{"compound": "Rb2CdThO4", "space_group": "P2/m", "method": "r2SCAN + SOC", "magnitude of the valence-band spin splitting [meV]": 0.00, "spin-splitting parameter α of the valence band [eV Å]": 0.00, "energy separation of the spin-split conduction bands [meV]": 0.00, "conduction band spin splitting parameter αc [eV Å]": 0.00}
{"compound": "Tl2IF5", "space_group": "P-1", "method": "r2SCAN+rVV10", "cell volume per atom [Å3/atom]": 18.9}
{"compound": "Ba12Ga7O", "space_group": "R-3", "method": "DFT (r2SCAN)", "5p-projected electron count per Ba site in the occupied bands": 5.9, "mean energy of the filled barium 5p states measured from the Fermi level [eV]": -14.23, "4s-projected electron count per Ga site in the occupied bands": 1.5, "mean energy of the filled gallium 4s states measured from the Fermi level [eV]": -5.49, "4p-projected electron count per Ga site in the occupied bands": 2.9, "mean energy of the filled gallium 4p states measured from the Fermi level [eV]": -0.87}
{"compound": "KInTe2", "space_group": "I4/mcm", "method": "r2SCAN+rVV10", "stiffness coefficient c11 [GPa]": 35.7, "stiffness coefficient c12 [GPa]": 13.5, "stiffness coefficient c13 [GPa]": 9.8, "stiffness coefficient c33 [GPa]": 60.9, "stiffness coefficient c44 [GPa]": 12.8, "stiffness coefficient c66 [GPa]": 13.3}
{"compound": "LiPu4F10", "space_group": "P-1", "method": "r2SCAN+U", "Pu-site μ_spin magnitude (incl. SOC) [μB]": 4.82, "total spin moment M_spin with spin–orbit coupling (SOC) [μB per formula unit]": 22.46}
{"compound": "Nb2Fe3Zn", "space_group": "R-3m", "method": "DFT (r2SCAN)", "bulk elastic modulus [GPa]": 168}
{"compound": "YPd6Sn", "space_group": "P4/mmm", "method": "DFT (r2SCAN)", "cell volume per atom [Å3/atom]": 16.6}
{"compound": "MnFeRu4Ga2", "space_group": "P4/mmm", "method": "DFT (r2SCAN)", "logarithmic volume derivative of the magnetic moment": 1.00, "bulk modulus −V(∂P/∂V) [GPa]": 230}
{"compound": "Rb2CeErSe4", "space_group": "P2/m", "method": "r2SCAN+rVV10", "remark": "4f levels left out", "energy above hull (E_hull) [meV/atom]": 10, "mass per unit volume [g/cm³]": 5.29, "total magnetic moment without the Er 4f contribution [μB per formula unit]": 0.00}
{"compound": "Ti4Ru3Cu", "space_group": "Pmmm", "method": "DFT (r2SCAN)", "modulus of elasticity in shear [GPa]": 77.4, "Young's modulus (Y) [GPa]": 206, "Poisson ratio": 0.33, "mass per unit volume [g/cm³]": 8.06, "bulk modulus −V(∂P/∂V) [GPa]": 203, "AU": 0.68}
{"compound": "Bi2CuScS5", "space_group": "Cmc21", "method": "DFT (r2SCAN)", "ΔE(VB1–VB2) [eV]": 0.11}
{"compound": "C16H14Cu2I2S2", "space_group": "P-1", "method": "r2SCAN+rVV10 shifted to the HSE06 gap", "refractive index at 589 nm in a direction 4° from the a axis": 1.90, "principal index of refraction at λ = 589 nm with vibration direction 21° from c": 2.01, "refractive index n for 589 nm light polarised nearly perpendicular to (010)": 2.04}
{"compound": "MnAl2SeS3", "space_group": "P1", "method": "DFT (r2SCAN)", "Vzz at the Mn nucleus [×10²¹ V/m²]": 2.19, "η of the EFG at Mn": 0.57, "magnitude of the Mn quadrupole coupling constant [MHz]": 17.5, "highest ν_NQR(Mn) [MHz]": 4.96, "Vzz at the Se nucleus [×10²¹ V/m²]": -13.6, "η of the EFG at Se": 0.66}
{"compound": "SrCaSi", "space_group": "P4/nmm", "method": "r2SCAN shifted to the HSE06 gap", "refractive index for 589 nm light polarised normal to the c axis": 3.99, "refractive index n in the crystallographic c direction at λ = 589 nm": 4.97}
{"compound": "Na3AmTa4O12", "space_group": "Amm2", "method": "DFT (r2SCAN)", "calculated Eg [eV]": 0.00}
{"compound": "Sn6Te3Se2S", "space_group": "C2/m", "method": "r2SCAN+rVV10", "bulk elastic modulus [GPa]": 52}